Calculated properties

OH-terminated α-cristobalite SiO2(101) with 4.9 single Si-OH groups per nm², band of the torsion of OH bonded to Hf (one mode per cell) at the reacting site before the step Hf-O-H* + HfCl4 → Hf-O-HfCl3* + HCl (earlier: HfCl4 binds at O-H and loses Cl as HCl, then H2O replaces the grafted group's Cl with OH, releasing HCl (three times)), 1.6 nm² supercell by PBEsol (remark: not checked against measurements; less sure, as it couples to atoms that were held; rough, from few k-points) => in-plane infrared intensity I_x + I_y per cell 10 km/mol